Computed values

At the r²SCAN+rVV10 level, an N atom (in a molecule with no bond to the surface; bonded to 2 C and Si; accepting an H bond from O) of intact adsorbed SiH3(NMe2) on α-cristobalite SiO2(101) with 4.9 single silanols per nm² (coverage 0.61 per nm²) shows a length of the N–C bond of 1.47 Å, a length of the N–Si bond of 1.75 Å, a d(H···A) of the H-bond accepted from O of 1.67 Å and a height h above the top non-H atom of the adsorbate-free slab of 1.8 Å.